DFT results

Ti5Si3 (P63/mcm, No. 193), Co interstitial by optB86b-vdW on r2SCAN geometries (remark: not checked against measurements) → solution energy (against bulk Co) 0.31 eV
Si(100)-(2×1), with one Br on each dimer atom, one impact of a neutral 25 eV Ar atom, incident along the normal, on a line that passes 0.93 Å from Br 2.1 Å above the top and 0.70 Å from Si at the top, slab at 0 K, depths below the host's highest atom, negative above it by r2SCAN molecular dynamics (remark: one trajectory, not a mean) → kinetic energy of the slab (at 38.5 fs) 11.42 eV, kinetic energy of the slab (at 47.4 fs) 11.90 eV, kinetic energy of the slab (at 69.7 fs) 12.36 eV, kinetic energy of the slab (at 97.2 fs) 16.67 eV, kinetic energy of the slab (at 117.9 fs) 13.04 eV, kinetic energy of the slab (at 159.9 fs) 9.60 eV
first-order saddle point on the gas-phase potential energy surface for SiCl3(CH2CH2CH3) + Si(NH2)(OSiH3)3 → Si(OSiH3)3(NHSiCl2(CH2CH2CH3)) + HCl, singlet path; second reactant: a molecular model of an amino group on oxide; surface modeled: silicon oxynitride by ωB97X-D3(BJ) → Si-Cl distance (breaking bond) 3.00 Å, Si-Cl Mayer bond order (breaking bond) 0.20, H-N distance (breaking bond) 1.03 Å, H-N Mayer bond order (breaking bond) 0.83, Si-N distance (forming bond) 1.83 Å, Si-N Mayer bond order (forming bond) 0.94
CH3C(CH2)C(C)CH2(ads) on Ru(10-15) by r2SCAN+rVV10//rev-vdW-DF2 (remark: the same calculation in rev-vdW-DF2 missed its lab check) → formation energy (against CH4(g) and H2(g)) 3.95 eV
the gas-phase dissociative ionization e⁻ + CF2ICF2I → CF2ICF2⁺ + I + 2 e⁻, parent molecule: tetrafluoro-1,2-diiodoethane by CCSD(T)//ωB97X-D3(BJ) → thermochemical threshold energy at 0 K 10.70 eV
wurtzite Al0.67Sc0.33N with Be on 8.33% of the cation sites and O on 8.33% of the anion sites, relaxed lattice parameters and positions (zero stress), one Al28Sc16Be4N44O4 SQS, no configurational averaging by hybrid DFT (HSE06) (remark: the same calculation in r2SCAN+rVV10 missed its lab check) → optical permittivity perpendicular to c 4.60, optical permittivity along c 4.85
reaction AlCpI* → Al(Cp)* + I* on Al-terminated Al3Ta(110) by harmonic transition-state theory on optB88-vdW//rev-vdW-DF2 (remark: the same calculation in rev-vdW-DF2 missed its lab check on barriers) → log10 of the forward rate constant in s⁻¹ (200 °C) 10.0, log10 of the forward rate constant in s⁻¹ (300 °C) 10.5, log10 of the forward rate constant in s⁻¹ (400 °C) 10.9, log10 of the backward rate constant in s⁻¹ (300 °C, per site at unit coverages) 11.9
silicon atom replacing aluminum at the Σ3 [1-10](112) symmetric tilt grain boundary in NiAl of CsCl type, solute replacing Al at 3.6 Å from the GB plane, coverage of 1 atom per 0.80 nm² by DFT (r2SCAN) (remark: not checked against measurements) → segregation energy from a substitutional site in bulk NiAl (negative if bound) -0.02 eV
alpha-quartz SiO2 (P3221, No. 154), N replacing O paired with P replacing Si, charge +1, C1 symmetry, atom: the defect's N, with 1 P and 1 Si as neighbours by DFT (r2SCAN) → single-atom (Einstein) wavenumber (stiffest axis, with all other atoms held) 998 cm-1, single-atom (Einstein) wavenumber (middle axis, with all other atoms held) 450 cm-1, single-atom (Einstein) wavenumber (softest axis, with all other atoms held) 360 cm-1
the gas-phase dissociative electron attachment e⁻ + InMe(NEtMe) → In(NEtMe)⁻ + CH3 by B2GP-PLYP-D3(BJ)//ωB97X-D3(BJ) (remark: not checked against measurements) → thermochemical threshold energy at 0 K 0.60 eV
gaseous ZnF(acac), name: (acetylacetonato)fluorozinc by ωB97X-D3(BJ) → Hirshfeld charge on the Zn atom 0.62 e, Hirshfeld charge on the F atom -0.41 e, Hirshfeld charge on the acetylacetonato ligand -0.21 e
β-Ga2O3 (C2/m), Ge on Ga's site, in its lowest form at each charge by DFT (r2SCAN) (remark: not checked against measurements) → relaxation volume (charge +1, Fermi level at the valence band top) -1.0 Å³, relaxation volume (charge +1, Fermi level at the conduction band bottom) 6.3 Å³, slope of the formation energy with tensile biaxial strain in the (001) plane (charge +1, Fermi level at the valence band top) 13 meV/%, slope of the formation energy with tensile strain under uniaxial stress along [100] (charge +1, Fermi level at the valence band top) 3 meV/%
reaction Ir(MeCp)(chd)* → Ir(cyclo[C(CH2)CHCHCHCH])(chd)* + H* on Ir(111) precovered with 5.0 O per nm², 1.61 nm² cell, chd: 1,3-cyclohexadiene by harmonic transition-state theory on RPBE//rev-vdW-DF2 (remark: may be too fast, as any rise to the separated fragments isn't counted; the reactant is unbound in this method, so this means little) → log10 of the forward rate constant in s⁻¹ (200 °C) 4.2, log10 of the forward rate constant in s⁻¹ (300 °C) 5.7, log10 of the forward rate constant in s⁻¹ (400 °C) 6.8
chlorinated rutile TiO2(110), with 2.6 terminal Cl and 2.6 bridging Cl per nm², surface Ti atom (bonded to 6 O; 2.3 Å below the surface's top heavy atom) by r2SCAN on r2SCAN+rVV10 geometries → Bader charge of Ti (ground state) 2.28 e, Bader charge of Ti (with the core hole, counting its charge) 2.08 e
a free-standing (001) film of 6 cation layers cut from polar orthorhombic (Pca21) ZrO2, polar axis c, with 1 × (O replaced by NH) on each face per 27 Å² cell, faces named by its polarization as cut by r2SCAN+rVV10 (remark: not checked against measurements; the film left that phase as it relaxed, and what it became depends on the search) → mean bond length of O bound to 4 cations (at the polarization's positive face) 2.24 Å, mean Bader charge of O bound to 4 cations (at the polarization's positive face) -1.38 e
CrB-type NbB, crystal structure from r2SCAN, cell edges c, a, b in order of increasing length by r2SCAN + spin-orbit coupling → ballistic conductance per area (across the (111) plane) 0.497 ×10¹⁵ S/m²